MoCl$_5$(a) → MoCl$_4$(a) + Cl(a) on the Mo(110) surface with a preadsorbed silicon density of 10.7 atoms/nm², A = 1.12 nm² by r2SCAN+rVV10//rev-vdW-DF2 (remark: the same calculation in rev-vdW-DF2 missed its lab check on clean surfaces' barriers; no saddle, as the path falls straight to the products) -> E$_{max}$ of the proposed path vs. gas-phase reactant -3.30 eV